{"formula": "ruthenium solute at the Σ7 CSL symmetric tilt boundary (321)[-111] in fcc copper", "case": "optimal segregation site, A = 0.96 nm² per solute atom", "xc": "r²SCAN", "minimum Ru-Cu distance from the solute [Å]": 2.50, "atoms-in-molecules (AIM) charge of the Ru solute atom [e]": -0.13, "on-site moment of the Ru solute by Hirshfeld population analysis [μ_B]": 0.77, "Voronoi cell volume of the Ru solute [Å³]": 13.5}